Calculated properties

compound, case, method, remark, result
Ga vacancy near the interface of Al2O3 on GaN(0001), "0.8 Å into the GaN from interface 1, the Ga face, (0001), of GaN against Al2O3, at a site bonded to 3 N + 1 O", TASK, one site in one model; includes a wider rearrangement of the stack; not converged with the cell's size; the same calculation in HSE06 missed its lab check, effective correlation energy U (charge -2) 0.22 eV
"oxygen interstitial defect in a-In-Ga-O, In/Ga = 1/5", "at a site where it rests at charge 0 as a peroxide ion, with O bonded to Ga at 1.88 Å, In at 2.13 Å, and O bonded to Ga at 1.96 Å, Ga at 1.98 Å", DD-PBE0, "a learned potential made the glass; not checked against measurements, and a related check on crystals missed; a single hole may be bound too weakly; one site in one model", effective correlation energy U -0.22 eV
N dopant at the O site of amorphous In-Zn-O with cation ratio In:Zn = 2:1, "at an O site originally bonded to Zn at 2.09 Å, In at 2.15 Å, In at 2.17 Å, In at 2.21 Å", DD-PBE0, "a learned potential made the glass; not checked against measurements, and a related check on crystals missed; a single hole may be bound too weakly; one site in one model", effective correlation energy U -0.38 eV
interstitial C near the interfaces of SiO2 on 4H-SiC(0001) and (000-1), "1.0 Å into the amorphous SiO2 from interface 1, the Si face, (0001), of 4H-SiC against SiO2, bonded to 1 H + 1 O + 1 Si at charge +2, bonded to 1 O + 3 Si at charge -2", r2SCAN meta-GGA, one site in one model; includes a wider rearrangement of the stack; the defect moves or rebonds away from this site; the same calculation in HSE06 missed its lab check, effective correlation energy U (charge 0) 4.15 eV; effective correlation energy U (charge -1) -0.43 eV
O-vacancy defect near the interface of an amorphous HfO2 film on amorphous Al2O3, "1.7 Å into the amorphous HfO2 from interface 2, at a site bonded to 1 Al + 2 Hf", TASK, one site in one model; includes a wider rearrangement of the stack; the carrier is trapped on other atoms nearby; not converged with the cell's size; the same calculation in HSE06 missed its lab check, effective correlation energy U (charge 0) -0.41 eV
"O_i in a melt-quenched a-InGaZnO4 model, dT/dt = -3 K/ps during the quench", "at a site where it rests at charge 0 as a peroxide ion, with O bonded to Ga at 2.06 Å, In at 2.37 Å, In at 2.44 Å, and O bonded to Ga at 1.86 Å, In at 2.44 Å", HSE06 hybrid DFT, "a learned potential made the glass; not checked against measurements, and a related check on crystals missed; a single hole may be bound too weakly; one site in one model; includes a lasting rearrangement of the glass", effective correlation energy U -0.95 eV
Si dangling bond back-bonded to two Si atoms and one O atom near the interface of the HfO2/nitrided SiO2/Si(001) stack, "0.4 Å into the Si from interface 1, the upper (001) face of Si against SiO2", HSE06 hybrid DFT, one site in one model; this method failed its lab check, effective correlation energy U (charge 0) 0.82 eV
SiO2/Si(110) interface, "Si dangling bond (backed by three Si, a centre of the Pb family) near the interface, 0.8 Å into the Si from interface 2", r2SCAN meta-GGA, one site in one model; the same calculation in HSE06 failed its lab check, effective correlation energy U (charge 0) 0.94 eV
interstitial-type H defect near the boundary of non-crystalline ZrO2 on non-crystalline SiO2, "0.8 Å into the amorphous SiO2 from interface 1, bonded to 1 O at charge +1, bonded to 1 Zr at charge -1", HSE06 hybrid DFT, "one site in one model; includes a wider rearrangement of the stack; the H stays a proton, with its electrons on the stack's own atoms; not converged with the cell's size; its depth differs with its charge; this method missed its lab check", effective correlation energy U (charge 0) -2.00 eV
O_i in a-In-Ga-Zn-O (In:Ga:Zn = 2:1:1), "at a site where it rests at charge 0 as a peroxide ion, with O bonded to Ga at 2.05 Å, In at 2.49 Å, In at 2.60 Å, and O bonded to In at 2.15 Å, In at 2.21 Å", HSE06 (relaxed in HSE06), "a learned potential made the glass; not checked against measurements, and a related check on crystals missed; one site in one model; includes a lasting rearrangement of the glass", effective correlation energy U -1.45 eV
As on Ga's site near the interface of Al2O3 on As-terminated In0.5Ga0.5As(001), "2.2 Å into the In0.5Ga0.5As from interface 2, the lower As-terminated (001) face of In0.5Ga0.5As against Al2O3, at a site bonded to 4 As", HISS, one site in one model; includes a wider rearrangement of the stack; the same calculation in HSE06 missed its lab check, effective correlation energy U (charge +1) 0.13 eV
interstitial O2 in amorphous In-Ga-O (In:Ga = 1:2), "at a site beside a void where it rests at charge 0 as a triplet O2 molecule, with O bonded to Ga at 2.26 Å, and O bonded to no metal", HSE06 (relaxed in HSE06), "a learned potential made the glass; not checked against measurements, and a related check on crystals missed; one site in one model", effective correlation energy U 0.83 eV
N on O's site in amorphous In-Ga-Zn oxide (In:Ga:Zn = 3:1:2), "at an O site originally bonded to Ga at 1.95 Å, In at 2.08 Å, In at 2.19 Å, In at 2.27 Å", HSE06 hybrid DFT, "a learned potential made the glass; not checked against measurements, and a related check on crystals missed; a single hole may be bound too weakly; one site in one model", effective correlation energy U -0.89 eV
Si dangling bond (backed by three N) near the interface of SiO2 on Si3N4 (model 2), 2.4 Å into the amorphous Si3N4 from interface 2, HSE06 hybrid DFT, one site in one model; this method missed its lab check, effective correlation energy U (charge 0) 1.44 eV
N on O's site in amorphous In-Ga-Zn oxide (In:Ga:Zn = 3:1:1), mean over sites, HSE06 hybrid DFT, "a learned potential made the glass; not checked against measurements, and a related check on crystals missed; a single hole may be bound too weakly", effective correlation energy U -0.07 eV
N on O's site in amorphous Ga-Zn oxide (Ga:Zn = 5:1), "at an O site originally bonded to Ga at 1.81 Å, Ga at 1.84 Å, Zn at 2.08 Å", DD-PBE0, "a learned potential made the glass; not checked against measurements, and a related check on crystals missed; a single hole may be bound too weakly; one site in one model", effective correlation energy U 0.41 eV
O vacancy near the interface of monoclinic-phase HfO2(001) on an amorphous SiO2 layer, "0.7 Å into the monoclinic HfO2 from interface 1, at a site bonded to 2 Hf", HSE06 hybrid DFT, one site in one model; this method missed its lab check, effective correlation energy U (charge +1) 0.60 eV
O2_i molecule in a-In-Ga-Zn-O at an In:Ga:Zn atomic ratio of 1:3:6, mean over sites beside voids, r2SCAN meta-GGA, "a learned potential made the glass; not checked against measurements, and a related check on crystals missed", effective correlation energy U 0.01 eV
Ga vacancy point defect near the junction of GaN(0001) and Al0.5Ga0.5N lattice-coherent with it in the plane, "6.0 Å into the Al0.5Ga0.5N from interface 2, the N face, (000-1), of GaN against Al0.5Ga0.5N, at a site bonded to 4 N", TASK, one site in one model; the same calculation in HSE06 missed its lab check, effective correlation energy U (charge -1) 0.46 eV
peroxide defect formed by hole self-trapping (charge state +2) in a-Ga2O3, "on atoms within a few Å of an O site at the top of the valence band, originally bonded to Ga at 1.87 Å, Ga at 1.98 Å, Ga at 2.07 Å", HSE06 hybrid DFT, "a learned potential made the glass; not checked against measurements, and a related check on crystals missed; a single hole may be bound too weakly; one site in one model", effective correlation energy U -0.43 eV
an O vacancy near the interface of orthorhombic Hf0.5Zr0.5O2(100) on amorphous SiO2, "3.0 Å into the orthorhombic Hf0.5Zr0.5O2 from interface 2, at a site bonded to 2 Hf + 1 Zr", HISS, one site in one model; not converged with the cell's size; the same calculation in HSE06 missed its lab check, effective correlation energy U (charge +1) 0.43 eV
"oxygen interstitial defect in a-Ga-Zn-O, Ga/Zn = 2/1", "at a site where it rests at charge 0 as a peroxide ion, with O bonded to Zn at 1.94 Å, Ga at 2.20 Å, and O bonded to Ga at 1.90 Å, Zn at 2.00 Å", r2SCAN meta-GGA, "a learned potential made the glass; not checked against measurements, and a related check on crystals missed; a single hole may be bound too weakly; one site in one model", effective correlation energy U -0.51 eV
interstitial H near the interface of fully strained Si0.75Ge0.25 on Si(001), "4.1 Å into the Si0.75Ge0.25 from interface 1, bonded to 1 Ge + 1 Si at charge +1, bonded to 1 Si at charge -1", TASK, one site in one model; the same calculation in HSE06 missed its lab check, effective correlation energy U (charge 0) -0.34 eV
"oxygen interstitial defect in a-In-Ga-O, In/Ga = 2/1", "at a site where it rests at charge 0 as a peroxide ion, with O bonded to In at 2.15 Å, In at 2.15 Å, and O bonded to Ga at 1.93 Å, In at 2.30 Å", DD-PBE0, "a learned potential made the glass; not checked against measurements, and a related check on crystals missed; a single hole may be bound too weakly; one site in one model", effective correlation energy U -1.12 eV
N3≡Ga• dangling bond near the SiO2/GaN(1-100) interface, 0.7 Å into the GaN from interface 2, TASK, one site in one model; the same calculation in HSE06 failed its lab check on Si and SiC, effective correlation energy U (charge 0) 1.19 eV
a Si vacancy near the interface of Si3N4 on Si(001), "1.1 Å into the Si from interface 2, at a site bonded to 2 N + 2 Si", r2SCAN meta-GGA, one site in one model; includes a wider rearrangement of the stack; not converged with the cell's size; the same calculation in HSE06 missed its lab check, effective correlation energy U (charge +1) -2.08 eV; effective correlation energy U (charge 0) 0.80 eV
N_O in a-In2O3, "at an O site originally bonded to In at 2.10 Å, In at 2.18 Å, In at 2.21 Å, In at 2.22 Å", r2SCAN meta-GGA, "a learned potential made the glass; not checked against measurements, and a related check on crystals missed; a single hole may be bound too weakly; one site in one model", effective correlation energy U -0.23 eV
interstitial O in amorphous In-Ga-Zn oxide (In:Ga:Zn = 1:3:2), "at a site where it rests at charge 0 as a peroxide ion, with O bonded to Ga at 1.87 Å, Zn at 2.05 Å, and O bonded to Zn at 2.07 Å, In at 2.14 Å", HISS, "a learned potential made the glass; not checked against measurements, and a related check on crystals missed; a single hole may be bound too weakly; one site in one model; a lower form of another sort isn't counted", effective correlation energy U -1.51 eV
O-vacancy defect near the interface of an amorphous ZrO2 film on amorphous Al2O3, "1.8 Å into the amorphous ZrO2 from interface 1, at a site bonded to 4 Zr", r2SCAN meta-GGA, one site in one model; a lower structure may be missing; the same calculation in HSE06 missed its lab check, effective correlation energy U (charge +1) 0.13 eV
peroxide center from intrinsic hole trapping (q = +2) in amorphous indium-gallium-zinc oxide with a metal atom ratio of 2:3:1, "on atoms within a few Å of an O site at the top of the valence band, originally bonded to Ga at 1.90 Å, Zn at 1.96 Å, In at 2.09 Å", HISS, "a learned potential made the glass; not checked against measurements, and a related check on crystals missed; a single hole may be bound too weakly; one site in one model", effective correlation energy U -0.43 eV
N dopant at the O site of amorphous In-Zn-O with cation ratio In:Zn = 1:2, "at an O site originally bonded to Zn at 1.96 Å, In at 2.22 Å, In at 2.23 Å, In at 2.26 Å", r2SCAN meta-GGA, "a learned potential made the glass; not checked against measurements, and a related check on crystals missed; a single hole may be bound too weakly; one site in one model", effective correlation energy U 0.34 eV
O-vacancy defect near the interface of an amorphous SiO2 film on amorphous InGaZnO4, "1.6 Å into the amorphous SiO2 from interface 1, at a site bonded to 2 Si + 1 Zn", r2SCAN meta-GGA, one site in one model; a nearby site is lower; a lower state of another sort isn't counted; the same calculation in HSE06 missed its lab check, effective correlation energy U (charge +1) -3.36 eV